Compound, Space group, Theory, Result
trigonal Re₃B₄, P3̄m1, r2SCAN, magnetic moment per atom 0.00 μB per atom
Ga2Sb4O9, P21, r2SCAN+rVV10, magnetic moment per atom 0.00 μB per atom
trigonal Ta₁₂Nb₃In₃N₇, P3̄1m, r2SCAN, volume 14.6 Å^3/atom
triclinic CrTe₇O₁₆, P1, r2SCAN, compression modulus 34 GPa